First-principles data

With r2SCAN with HSE06 band edges, we obtain for Au at an interstitial site in alpha-Ge (using elemental reference phases for the atomic chemical potentials) (remark: an unsure finite-size correction; a lower state may be missing; not checked against measurements) a formation energy with Fermi level in mid gap of 2.77 eV and a most stable charge with Fermi level in mid gap of 1 e. Calculations on a-SiOₓ, x = 1.75, with a single Al interstitial (charge +2 e, most stable site in each amorphous cell, cell-averaged) with r²SCAN (remark: the glass is a bond-switching model) yield a net spin moment of 1 μB. Calculations on a pair made of a substitutional Mg impurity at the Zn site and a substitutional Si impurity at the Zn site in wurtzite ZnO (space group P63mc) (charge +2, atom: O with 1 Si at 1.67 Å, 1 Mg at 2.06 Å and 2 Zn at 2.15 Å, 1.7 Å from the defect) with PBEsol ΔSCF on r2SCAN geometries (remark: such values missed their lab check) yield a core-level O 1s binding-energy shift (relative to the perfect crystal) of 2.03 eV. With rev-vdW-DF2, we obtain for the surface reaction cyclo[CCHCHCHCH]* → cyclo[CCCHCHCH]* + H* over the Al-terminated (100) plane of RuAl (remark: not checked against measurements) a reaction energy (each species adsorbed separately) of -0.01 eV. Calculations on Ca-doped t-ZrO2 (P42/nmc) with 3.12% cation substitution, 1.56% charge-compensating and 1.56% uncompensated O vacancies per O site (0 GPa, Zr31CaO62 quasirandom supercell, single configuration) with r2SCAN+rVV10 (remark: not checked against measurements) yield a shortest edge of the pseudocubic cell of 5.087 Å, a middle edge of the pseudocubic cell of 5.090 Å and a longest edge of the pseudocubic cell of 5.184 Å. Calculations on N2O on the 0.25 ML hcp-O (2×2) precovered Ru(0001) surface (molecular adsorption, coverage 0.99 nm⁻²) with vdW-DF2 (remark: at best metastable, as a reacted form is lower in r2SCAN+rVV10) yield a shortest bond from adsorbate N to surface Ru of 2.14 Å. With ωB97M-V/SMD//B3LYP-D4 with no outer waters, we obtain for the [MoO2(H3SiO4)2(H2O)2] species in an aqueous medium (distorted octahedral, singlet, ligand bound by 2 O, protonated at O ×6; ligand, in any protonation state: silicate) an intrinsic atomic orbital charge on Mo of 1.89 e, a mean intrinsic atomic orbital charge per H3SiO4 ligand of -0.40 e, a mean intrinsic atomic orbital charge per oxo ligand of -0.59 e, a mean intrinsic atomic orbital charge per water ligand of 0.05 e and an intrinsic atomic orbital charge on the most positive H of 0.433 e. Calculations on a Zn atom (bonded to 4 O; 3.34 Å from the defect) at an O vacancy (charge +2; the missing O was bonded to 2 In and 2 Zn; nearest metals Zn at 2.1 Å, In at 2.1 Å, In at 2.5 Å, Zn at 2.7 Å and Zn at 3.3 Å) in a-InGaZnO (In:Ga:Zn = 1:1:2) with HSE06 on r2SCAN geometries (remark: such values missed their lab check; a learned potential made the glass) yield a quadrupole coupling C_Q of ⁶⁷Zn of -27.0 MHz.